Calculated properties

With a learned potential, Reuss's bound at 300 K, on a structure that the potential relaxed and DFT didn't, we obtain for Y3HfN4 (C2/m) a Reuss bulk modulus at 300 K by a learned potential of 192.7 GPa. With r2SCAN meta-GGA, we obtain for ordered In0.75Ga0.25N (Cm) a formation energy of -0.19 eV/atom. Calculations on La2In3Sn3 (P4mm) with r2SCAN meta-GGA yield a bulk modulus of 51 GPa. Calculations on NbAs (Pnma) with r2SCAN meta-GGA yield a phonon-limited resistivity at 300 K along the best direction in r2SCAN, with any correction for spin-orbit coupling of 47.13 μΩ cm.